Simulation summary

According to r²SCAN molecular dynamics, the recoil ejection of O from the surface of rearranged form of fluorinated β-Ga2O3(010), with terminal F and bridging F (single recoil event of 11.9 eV, O knocked outward at 0° to the surface normal, starting 3.01 Å below the highest atom, 4 O-Ga bonds to the substrate, 1.37 nm² supercell at 0 K) has an atomic-sphere-projected spin magnetic moment of the oxygen at 4.58 fs into the trajectory of 0.00 Bohr magnetons, an atomic-sphere-projected spin magnetic moment of the oxygen at 9.69 fs into the trajectory of 0.00 Bohr magnetons, an atomic-sphere-projected spin magnetic moment of the oxygen at 15.37 fs into the trajectory of 0.00 Bohr magnetons, an atomic-sphere-projected spin magnetic moment of the oxygen at 23.47 fs into the trajectory of 1.12 Bohr magnetons, an atomic-sphere-projected spin magnetic moment of the oxygen at 34 fs into the trajectory of 1.40 Bohr magnetons and an atomic-sphere-projected spin magnetic moment of the oxygen at 47.88 fs into the trajectory of 1.43 Bohr magnetons.